DFT results

According to r²SCAN+D3(BJ)-ATM, a Ge$_2$NaO$_6$Sc pyroxene(001) slab (5.3-Å-thick slab) has an electron affinity of 3.48 eV.

According to WC, the (11-20) surface of LiBaP [P-6m2] (17.5 Å film) has an electron affinity of 1.52 eV.

According to r2SCAN, the (010) surface of Cd4S3Se [C2/m] (3.9 Å film) has an electron affinity of 4.17 eV.

At the r2SCAN level, the (100) surface of Ag2Ga2SSe3 [C2] (16.3 Å film) shows an electron affinity of 4.82 eV.

According to HSE06, a tetragonal Bi$_2$CdSn(110) slab [I$\bar{4}$2d, tetragonal] (9.5-Å-thick slab) has an electron affinity of 4.08 eV.

At the HSE06 level, a film, in (010) orientation, of La$_2$OS$_2$ (roughly 8 angstroms thick, using the ordered phase's crystallographic axes, outermost sulfur atoms replaced by tellurium) shows an electron affinity of 3.39 eV.

At the HISS level, a film, in (001) orientation, of CaMgS$_2$ (roughly 8 angstroms thick, using the ordered phase's crystallographic axes, outermost magnesium atoms replaced by manganese) shows an electron affinity of 1.77 eV.

According to PBEsol, neutral V$_{Co}$ in a sheet of cobalt(III) chloride (32-atom simulation cell) (remark: doubtful) has an electron affinity of 6.64 eV.

According to HISS+SOC, the (001) surface of Cs3H2F [Immm] (13.0 Å film) has an electron affinity of 0.59 eV.

According to optB86b-vdW, a trigonal Pb$_3$S$_2$Se$_4$Sn$_3$(10$\bar{1}$0) slab [P$\bar{3}$m1, trigonal] (10.9-Å-thick slab) has an electron affinity of 4.27 eV.

According to PBEsol, a hexagonal BaO$_3$Pd(10$\bar{1}$0) slab [P6$_3$mc, hexagonal] (9.8-Å-thick slab) has an electron affinity of 2.39 eV.

At the LDA level, the (100) surface of RbCuCl3 [I4/mmm] (13.6 Å film) shows an electron affinity of 6.34 eV.

According to N12, the tetragonal indium gallium aluminum telluride In2GaAlTe4(100) surface [I-42m] (12.4 Å film) has an electron affinity of 4.54 eV.

At the r2SCAN level, a monoclinic AlKO$_6$Ti$_2$(100) slab [C2/c, monoclinic] (8.4-Å-thick slab) shows an electron affinity of 3.83 eV.

According to TASK, a tetragonal aluminum phosphide(001) slab [P4$_2$/mnm, tetragonal] (3.9-Å-thick slab) has an electron affinity of 2.84 eV.

At the TASK level, a 2D sheet of Mo$_2$SSe$_2$Te (remark: doubtful) shows an electron affinity of 3.95 eV.

According to BEEF-vdW, an orthorhombic Sn$_2$SrTe$_3$(010) slab [Immm, orthorhombic] (9.6-Å-thick slab) has an electron affinity of 3.64 eV.

According to r²SCAN+rVV10, the (100) surface of Sr2CoWO6 [I4/m] (11.0 Å film) (remark: not the ground state) has an electron affinity of 4.26 eV.

At the revTPSS level, a tetragonal magnesium germanium nitride(110) slab [I$\bar{4}$2d, tetragonal] (6.6-Å-thick slab) shows an electron affinity of 3.38 eV.

According to N12-SX, a trigonal Bi$_2$CsNa$_5$(11$\bar{2}$0) slab [P3m1, trigonal] (5.4-Å-thick slab) has an electron affinity of 1.94 eV.

At the HSEsol level, the (010) surface of BaAuSbTe3 [P21/m] (11.1 Å film) shows an electron affinity of 3.54 eV.

At the BEEF-vdW level, a film, in (11$\bar{2}$0) orientation, of silver indium selenide (roughly 9 angstroms thick, using the ordered phase's crystallographic axes, outermost selenium atoms replaced by sulfur) shows an electron affinity of 5.06 eV.

According to r2SCAN, a monoclinic Cl$_2$HgO$_2$Pb$_2$(010) slab [C2/m, monoclinic] (7.8-Å-thick slab) has an electron affinity of 3.03 eV.

At the r²SCAN+D3(BJ)-ATM level, a sheet of HfZrSSe3 shows an electron affinity of 5.09 eV.

According to HSE06, Br$_{I}$ in a sheet of Ca$_2$I$_6$Mn (1 in every 24 substituted) has an electron affinity of 2.77 eV.

At the BEEF-vdW level, a NiAs-type magnesium selenide(10$\bar{1}$0) slab (10.0-Å-thick slab) shows an electron affinity of 4.36 eV.

At the r2SCAN level, a monoclinic BaRb$_2$Se$_4$Sn$_2$(010) slab [C2/m, monoclinic] (8.5-Å-thick slab) shows an electron affinity of 2.40 eV.

According to r²SCAN+D3(BJ)-ATM, a rhombohedral AsGa$_2$In$_2$N$_3$(11$\bar{2}$0) slab [R3m, rhombohedral] (7.1-Å-thick slab) has an electron affinity of 4.53 eV.

According to HISS, the (100) surface of Cd4SSe2Te [I-42m] (9.2 Å film) (remark: doubtful: the cell's symmetry or starting geometry may have kept it from a lower structure) has an electron affinity of 3.84 eV.

At the SCAN+rVV10 level, a rhombohedral Cd$_2$Hg$_2$STe$_3$(11$\bar{2}$0) slab [R3m, rhombohedral] (11.2-Å-thick slab) shows an electron affinity of 4.62 eV.

At the HSE06 level, a monoclinic gadolinium pyrosilicate(010) slab [P2$_1$/c, monoclinic] (5.5-Å-thick slab) shows an electron affinity of 1.80 eV.

At the BEEF-vdW level, a sheet of Ta2W3S8Se2 [Cm] (1 layer) shows an electron affinity of 5.72 eV.